## pristine free-standing h-BN monolayer with one Ne atom on its surface
transition-state theory on RPBE-D3(0) on r2SCAN+rVV10 geometries results
remark: not checked against measurements; bonds of the sheet break open; rough, by a factor of ten or more; no tunnelling
log10 of the rate of crossing the barrier through the sheet in s⁻¹ (per opening, from the gas at 1 bar, 25 °C): -189.6
log10 of the rate of crossing the barrier through the sheet in s⁻¹ (per opening, from the gas at 1 bar, 400 °C): -80.7

## Pd at the Mo Σ3 (112) symmetric tilt GB with [1-10] tilt axis (bcc), one solute atom per 0.73 nm²
DFT-r2SCAN results
remark: not checked against measurements
free-surface segregation energy from a substitutional site in bulk Mo (negative if bound) (solute left where the cleavage finds it): -1.40 eV

## gas-phase electron–SeBr₂ collision process yielding the SeBr⁺ fragment ion, a neutral Br atom and 2 free electrons
CCSD(T)//ωB97X-D3(BJ) results
remark: not checked against measurements
thermochemical threshold energy at 0 K: 11.06 eV

## hydroxylated α-cristobalite SiO₂(101) (single silanols, 4.9 OH/nm²), Al atom (bonded to 4 C) of intact adsorbed Al2Me6, coverage 0.61 per nm²
HSE06 ΔSCF on r2SCAN+rVV10 geometries results
remark: not checked against measurements; partly dissociated, with a bond stretched by over 18%
core-level Al 2p3/2 binding-energy shift (relative to Al bonded to 4 C in gaseous Al2Me6): -0.83 eV

## bare, unpassivated NiSi(010) (space group No. 62, Pnma setting, b shortest), C atom (bonded to 2 F and C, and to Si of the surface; one of 2 alike) of intact adsorbed hexafluorobutadiene, coverage 0.89 per nm²
PBEsol ΔSCF on r2SCAN+rVV10 geometries results
remark: not checked against measurements; the thin slab distorts; the surface is metastable, as it has a lower form; at best metastable, as a reacted form is lower
core-level C 1s binding-energy shift (relative to C bonded to 2 F and C in gaseous C4F6, after adding the adsorbate-free surface's work function): -2.96 eV

## low-density a-InGaZnO₄ (ρ = 4.75 g/cm³), O atom (bonded to 3 In at 2.00 to 2.09 Å), defect-free, quenched sample 5
HSE06 on r2SCAN geometries results
remark: such values missed their lab check; a learned potential made the glass
quadrupole coupling C_Q of ¹⁷O: 5.37 MHz

## a single Ru adatom on β-Si3N4(10-10) with 4.5 NH2 and 4.5 NH per nm², unreacted with the surface
HSE06+D3(BJ)//r2SCAN+rVV10 results
remark: the same calculation in r2SCAN+rVV10 missed its lab check; may include a change of the surface itself; rests on an intact structure that is metastable against reacting with the surface
binding energy against the free atom (positive if bound): 1.41 eV

## Zr–O bond-breaking step in the wet etching of ZrO₂ (modeled by the Zr(OH)₃-OZr(OH)₃ cluster) by aqueous HO₂⁻ with retention of the etchant's O–O bond, 3 further explicit waters, etchant at 1 mol/L, a path on which the metal first binds the new group
PBE0-D3(BJ)/SMD//B3LYP-D4 results
remark: this method missed its lab check; no saddle was found, so a constrained structure stands in for it; includes the metal's uptake of water; the metal may hold too few waters; forms with a further bridge, which can be much lower, were left out
Gibbs energy of the first transition state relative to the separated reactants (Zr-O forms, 25 °C): -54.1 kJ/mol